Computed values

indium gallium zinc oxide (No. 160), Sc substitutional on In (Sc_In), direction-averaged, ordered cell, neutral charge state, n_def = 1×10^20 cm^-3 by r²SCAN + T-matrix and Boltzmann transport (remark: this method missed its lab check; the real, disordered material conducts heat much less well) -> phonon thermal conductivity at 300 K with the defect's mass mismatch but unchanged force constants 23.5 W/m·K, κL (300 K, defect IFC perturbation only) 24.5 W/m·K